Simulation summary

Crystal & Case & Theory & Remark & Result \\
\hline
a free-standing (001) film of 8 cation layers cut from non-polar orthorhombic (Pbcn) HfO2 & indexed on a 4.9 × 5.7 × 5.2 Å cell, bare & one-shot HSE06 on r²SCAN+rVV10 orbitals and geometries & this method missed its lab check; the k-mesh can miss a band edge & mean bulk-based ionization potential (IP) of the top and bottom surfaces 8.42 eV \\
free-standing Hf$_{0.5}$Zr$_{0.5}$O$_2$ slab (parent phase: monoclinic P21/c, orientation: (111), cation layers: 8) & Hf and Zr ordered on alternating planes, unpassivated & r²SCAN+rVV10 & the same calculation in HSE06 missed its lab check; the k-mesh can miss a band edge & mean bulk-based ionization potential (IP) of the top and bottom surfaces 7.31 eV \\
free-standing ZrO$_2$ slab (parent phase: monoclinic P21/c, orientation: (001), cation layers: 2) & clean slab & one-shot HSE06 on r²SCAN+rVV10 orbitals and geometries & not checked against measurements; it may have no barrier to the lower form; only metastable; the k-mesh can miss a band edge & mean ionization potential (IP) of the top and bottom surfaces 7.91 eV; χ (mean of both faces) 2.90 eV; calculated band gap (counting any surface states) 5.01 eV \\
substrate-free film of 7 cation planes cut parallel to (110) from a halite-type AlN crystal (Fm-3m) & clean slab & r²SCAN+rVV10 & not checked against measurements; the k-mesh can miss a band edge & mean ionization potential (IP) of the top and bottom surfaces 4.74 eV; χ (mean of both faces) 3.24 eV; calculated band gap (counting any surface states) 1.50 eV \\
a free-standing (-111) film of 6 cation layers cut from monoclinic (P21/c) HfO2 & bare, doped with 1 Ba for Hf and 1 O vacancy per 44 Å² cell, dopants in the outermost cation layer & one-shot HSE06 on r²SCAN+rVV10 orbitals and geometries & not checked against measurements; the k-mesh can miss a band edge & ionization energy of the surface near the dopants 5.69 eV; ionisation potential of the surface furthest from the dopants 7.60 eV; electron affinity of the surface near the dopants 0.66 eV; χ (surface far from the dopants) 2.57 eV; calculated band gap (counting any surface states) 5.03 eV \\
a free-standing (01-12) film of 6 cation layers cut from α (corundum, R-3c) Ga2O3 & indexed on a 5.0 × 5.0 × 13.4 Å cell, bare & one-shot HSE06 on r²SCAN+rVV10 orbitals and geometries & this method missed its lab check; the k-mesh can miss a band edge & mean bulk-based ionization potential (IP) of the top and bottom surfaces 8.04 eV \\
freestanding (001)-oriented HfO$_2$ thin film 6 cation layers thick, cut from the ferroelectric orthorhombic Pca2_1 phase & c as the polar axis, (1×2) cell, adsorbates: 2 OH⁻ (positive face) and 2 H⁺ (negative face), defects per 52 Å² cell: 2 Lu_Hf and 1 V_O, dopant site: outermost cation layer at the positive polar face & one-shot HSE06 on r²SCAN+rVV10 orbitals and geometries & not checked against measurements; includes a lasting rearrangement of the host; sensitive to the arrangement of H; the k-mesh can miss a band edge; 4f levels left out & ionization potential (IP) on the positive-polarization side 7.38 eV; ionization energy of the negative polar surface 6.40 eV; electron affinity (EA) on the face with positive polarisation charge 2.31 eV; EA of the negatively polarized surface 1.33 eV; calculated band gap (counting any surface states) 5.07 eV \\
free-standing α-PbO$_2$-type (Pbcn) GeO$_2$(110) slab with 5 cation layers & pristine surface, indexed using lattice parameters 4.3, 5.3 and 4.8 Å & r²SCAN+rVV10 & the same calculation in HSE06 missed its lab check; the k-mesh can miss a band edge & mean bulk-based ionization potential (IP) of the top and bottom surfaces 8.34 eV \\